{"compound": "CaSiN2", "space_group": "I-42d", "method": "PBEsol ΔSCF", "Ce³⁺ Stokes shift [eV]": 0.17}
{"compound": "LaBr2F", "space_group": "P63/mmc", "method": "PBEsol ΔSCF", "Ce³⁺ Stokes shift [eV]": 0.16, "depth of the Ce³⁺ 5d level below the conduction band minimum [eV]": 0.28}
{"compound": "YMgSi₄N₇", "space_group": "P6₃, #173", "method": "PBEsol ΔSCF", "Ce³⁺ Stokes shift [eV]": 0.57}
{"compound": "BaSrP₂O₇", "space_group": "Cmc2₁, #36", "method": "PBEsol ΔSCF", "Ce³⁺ Stokes shift [eV]": 0.30}
{"compound": "BaLaBrF₄", "space_group": "R3m, #160", "method": "PBEsol ΔSCF", "Ce³⁺ Stokes shift [eV]": 0.45, "depth of the Ce³⁺ 5d level below the conduction band minimum [eV]": 1.12}